## tetragonal Y₂RuZnC in P4/mmm, +2% (100) biaxial strain
AM05 results
average DOS within approximately ±0.2 eV of the Fermi level: 0.327 states/eV per atom

## β-WB in Cmcm, +2.4% (001) biaxial strain
N12 results
average DOS within approximately ±0.2 eV of the Fermi level: 0.450 states/eV per atom
Fermi-surface average of vF: 6.215 10⁵ m/s
energy difference ΔE with respect to the unstrained lattice: 19.26 meV/atom
mean in-plane normal stress in the tension-positive convention: 12.15 GPa